Simulation summary

With r²SCAN+rVV10, we obtain for the reaction O-H* + (O)2WCl3* → (O)3WCl2* + HCl (later ligand exchange; following O-H* + WCl5 → O-WCl4* + HCl and then O-H* + O-WCl4* → (O)2WCl3* + HCl; the grafted W is bonded to two O of the surface) on amorphous SiO2 with 4.1 OH per nm² (1.45 nm² cell) (remark: this method missed its lab check on barriers; may be largely strain; one patch of a glass that a learned potential made) an activation energy of 1.21 eV and a reverse activation barrier measured from the adsorbed final state of 0.40 eV.